crystal; space group; theory; result
Ce3HfO7 (cerium hafnium oxide); Cmcm; r2SCAN+U; "2p orbital population per O atom (occupied states) 4.8; occupied O 2p band centre relative to EF -3.95 eV"
CmSi2; I41/amd; r2SCAN meta-GGA; "Im ε_inter at ħω = 0.5 eV 95; Im ε_inter at ħω = 0.75 eV 75; Im ε_inter at ħω = 1 eV 50; Im ε_inter at ħω = 1.25 eV 36; Im ε_inter at ħω = 1.5 eV 27; Im ε_inter at ħω = 2 eV 18"
intermetallic Ni2Pt2Zn3; C2/m; r2SCAN meta-GGA; "ħω_p 5.07 eV; vF,rms 4.90 ×10⁵ m/s; ρ0λ product 10.7 ×10⁻¹⁶ Ω m²; minimum plasma frequency 4.65 eV; maximum Drude plasma frequency 5.63 eV; figure of merit ρλ along the optimal transport axis 9.39 ×10⁻¹⁶ Ω m²"
TaOI2Cl; C2/m; r2SCAN+rVV10; effective mass of electrons 3.60 m_0
KNdS2O8; P21/c; r2SCAN meta-GGA; "stiffness coefficient c11 53.7 GPa; stiffness coefficient c12 23.6 GPa; stiffness coefficient c13 29.3 GPa; stiffness coefficient c22 105 GPa; stiffness coefficient c23 23.6 GPa; stiffness coefficient c33 102 GPa"
CsAgCuCl4; P21/m; r2SCAN+U+rVV10; "average partial charge on cesium by Bader partitioning 0.88 e; average partial charge on silver by Bader partitioning 0.65 e; average partial charge on copper by Bader partitioning 0.92 e; average partial charge on chlorine by Bader partitioning -0.61 e"
W2CoNiP4; P-3m1; r2SCAN meta-GGA; "nearest-neighbour bond length d(Co–P) 2.25 Å; nearest-neighbour bond length d(Ni–P) 2.30 Å; nearest-neighbour bond length d(W–P) 2.45 Å"
MnPd4Te (manganese palladium telluride); C2/m; r2SCAN meta-GGA; N(EF) with SOC 0.37 per eV per atom